First-principles data

## gaseous TaO2H⁻, doublet, anion of: hydridodioxotantalum
ωB97X-D3(BJ) results
Ta Hirshfeld charge: 0.27 e
Hirshfeld charge on each O atom: -0.53 e
H Hirshfeld charge: -0.20 e
Hirshfeld ρ<sub>s</sub>(Ta): 0.98
Hirshfeld spin population per O atom: 0.00
Hirshfeld ρ<sub>s</sub>(H): 0.02

## gaseous TaCl(OH), name: chloro(hydroxo)tantalum
ωB97X-D3(BJ) results
remark: a ground state's spin is unsure
Ta Hirshfeld charge: 0.37 e
Cl Hirshfeld charge: -0.23 e
hydroxo ligand Hirshfeld charge q(OH): -0.15 e
Hirshfeld ρ<sub>s</sub>(Ta): 2.95
Hirshfeld ρ<sub>s</sub>(Cl): 0.03
Hirshfeld fragment spin population ρ<sub>spin</sub> of the hydroxo ligand: 0.02

## gaseous TaF4Cl, name: chlorotetrafluorotantalum
ωB97X-D3(BJ) results
Ta Hirshfeld charge: 0.93 e
lowest F Hirshfeld atomic charge: -0.23 e
most positive Hirshfeld charge on a single F atom: -0.19 e
Cl Hirshfeld charge: -0.09 e

## gaseous Ta(NEtMe)3⁻, doublet, anion of: tris(ethylmethylamido)tantalum
ωB97X-D3(BJ) results
remark: the ion is at best metastable
Ta Hirshfeld charge: 0.13 e
least positive Hirshfeld charge on one ethylmethylamido ligand: -0.39 e
most positive Hirshfeld charge on one ethylmethylamido ligand: -0.37 e
Hirshfeld ρ<sub>s</sub>(Ta): 0.90
lowest Hirshfeld spin population on one ethylmethylamido ligand: 0.02
highest Hirshfeld spin population on one ethylmethylamido ligand: 0.06